Calculated properties

r2SCAN run on TaCo2B (P21/c), (011) surface, ending in Co over B finished: vertical relaxation of surface cobalt (negative towards the centre of the slab) = -0.12 Å
r2SCAN run on (001)-oriented monoclinic NiSi3P3 surface (P2_1, No. 4), Si-terminated, with SiP beneath finished: vertical relaxation of surface silicon (negative towards the centre of the slab) = 0.04 Å
r2SCAN run on AgAs3O8 (C2/m), (110) surface, ending in half a plane of AgAs over 2 O finished: vertical relaxation of surface arsenic (negative towards the centre of the slab) = -0.21 Å, vertical relaxation of surface silver (negative towards the centre of the slab) = -1.27 Å
r²SCAN+rVV10 run on (210)-oriented tetragonal Sr2Ca2SbAsO surface (I4mm, No. 107), Sr2Ca2SbAsO-terminated, with Sr2Ca2SbAsO beneath finished: vertical relaxation of surface strontium (negative towards the centre of the slab) = -0.05 Å, vertical relaxation of surface oxygen (negative towards the centre of the slab) = -0.19 Å, vertical relaxation of surface calcium (negative towards the centre of the slab) = -0.18 Å, vertical relaxation of surface antimony (negative towards the centre of the slab) = 0.05 Å, vertical relaxation of surface arsenic (negative towards the centre of the slab) = -0.34 Å
r²SCAN+rVV10 run on (11-20)-oriented rhombohedral HgCdTeS surface (R3m, No. 160), HgCdTeS-terminated, with HgCdTeS beneath finished: vertical relaxation of surface sulfur (negative towards the centre of the slab) = -0.23 Å, vertical relaxation of surface cadmium (negative towards the centre of the slab) = -0.80 Å, vertical relaxation of surface mercury (negative towards the centre of the slab) = -0.31 Å, vertical relaxation of surface tellurium (negative towards the centre of the slab) = 0.53 Å
r²SCAN+U run on SrCoGe2O6 (C2/c), (11-1) surface, ending in SrO over O finished: vertical relaxation of surface oxygen (negative towards the centre of the slab) = -0.09 Å, vertical relaxation of surface strontium (negative towards the centre of the slab) = -0.10 Å
r²SCAN+rVV10 run on (100)-oriented cubic Al4SbAs3 surface (P-43m, No. 215), terminated by half a plane of SbAs, with 2 Al beneath finished: vertical relaxation of surface antimony (negative towards the centre of the slab) = 0.17 Å, vertical relaxation of surface arsenic (negative towards the centre of the slab) = -0.04 Å
r2SCAN run on (111)-oriented tetragonal CoGa3 surface (P4_2/mnm, No. 136), terminated by half a plane of Ga, with Ga beneath finished: vertical relaxation of surface gallium (negative towards the centre of the slab) = -0.05 Å